crystal & space group & case & theory & ε(+/0) − E$_v$ [eV] & E$_c$ − ε(+/0) [eV] \\
\hline
CoBO$_3$ & #167 & substitutional S impurity at the O site & HSE06 & 1.40 & 1.87 \\